DFT results

Formula & Symmetry & Functional & Result \\
\hline
SrZn(SeO$_3$)$_2$ & P2$_1$/c, No. 14 & HSE06 & computed band gap 5.9 eV \\
Sb$_{10}$S$_3$ & R$\bar{3}$m, No. 166 & HSE06 & computed band gap with spin-orbit coupling 0.00 eV \\
La$_4$Au$_2$O$_9$ & Pbcn, No. 60 & r2SCAN & distance to the next valence band 0.00 eV \\
CaCu5Ga2 & Immm & r2SCAN & states at the Fermi level per eV per atom of its element (Ca 3d) 0.44; states at the Fermi level per eV per atom of its element (Cu 3d) 0.11; states at the Fermi level per eV per atom of its element (Ga 4s) 0.067; states at the Fermi level per eV per atom of its element (Ga 4p) 0.62 \\
Ba$_2$PtBi$_2$ & C2/m, No. 12 & r2SCAN+rVV10 & plasma frequency 2.35 eV; rms Fermi velocity 4.37 ×10⁵ m/s; resistivity times mean free path 41.4 ×10⁻¹⁶ Ω m²; lowest plasma frequency 1.29 eV; highest plasma frequency 3.43 eV; resistivity times mean free path along best axis 20.4 ×10⁻¹⁶ Ω m² \\
Cs$_2$CaYbAs$_2$ & P$\bar{4}$m2, No. 115 & r2SCAN+rVV10 & permittivity at 633 nm (ε1) 7.0; permittivity at 633 nm (ε2) 0.53 \\
CaCr$_2$(P$_2$O$_7$)$_2$ & P1, No. 1 & r2SCAN+U & elastic constant (C44) 46.9 GPa; elastic constant (C55) 66.5 GPa; elastic constant (C66) 40.8 GPa; elastic constant (C14) -4.2 GPa; elastic constant (C15) 1.7 GPa; elastic constant (C16) 7.7 GPa \\
BaSrCaAu$_2$ & C2/m, No. 12 & r2SCAN & quadrupole coupling size (Sr) 21.2 MHz; highest NQR line (Sr) 3.45 MHz; field gradient Vzz (Ca) -1.10 ×10²¹ V/m²; field gradient's asymmetry (Ca) 0.39; quadrupole coupling size (Ca) 1.08 MHz; highest NQR line (Ca) 0.228 MHz \\